DFT results

PBEsol run on amorphous SiO2 with 4.1 OH/nm², band of the Hf-N stretch of N bonded to two C and Hf (mixed with the N-C stretch of CH3 bonded to N; the lower in wavenumber of 2 such; one mode per cell) at the reacting site before the step O-H* + (O)2Hf(NEtMe)2* → (O)3Hf(NEtMe)* + HNEtMe (earlier: Hf(NEtMe)4 binds at O-H and loses NEtMe as HNEtMe, then the grafted group loses NEtMe as HNEtMe to another O-H), 1.5 nm² per periodic cell (remark: such values missed their lab check in r2SCAN+rVV10; one small patch, and a learned potential made the glass) finished: vibrational frequency in the harmonic approximation = 528 cm^-1